Computed values

compound & symmetry & case & functional & remark & surface energy [J/m²] \\
\hline
AuMoZr$_{2}$ (110) surface & P4/mmm & thickness t = 9.6 Å & DFT-HSE06 & doubtful: it includes the strain energy of another functional's geometry & 1.9 \\
As$_{2}$Ni$_{4}$Yb (001) surface & P4$_{2}$/mnm & thickness t = 3.7 Å & DFT-PBEsol & - & 1.7 \\
B$_{6}$Nb$_{2}$Y (10-10) surface & P6/mmm & thickness t = 4.7 Å & r²SCAN+SOC & doubtful: it includes the strain energy of another functional's geometry & 3.9 \\
Au5Cu & Amm2 & (010) surface, 8.5 Å film & DFT-PBEsol & - & 1.2 \\
CdHg2Te3 & Cc & (010) surface, 6.9 Å film & DFT-PBEsol & - & 0.2 \\
CHf$_{2}$N$_{4}$ (11-20) surface & P-3m1 & thickness t = 3.5 Å & DFT-r2SCAN & - & 1.3 \\
AuPt (10-10) surface & P6$_{3}$/mmc & thickness t = 12.1 Å & DFT-r2SCAN & - & 1.1 \\
CuInS$_{2}$ (11-20) surface & R3m & thickness t = 3.9 Å & PET-MAD-S 1.6+D3(BJ) (machine-learned potential) & - & 0.5 \\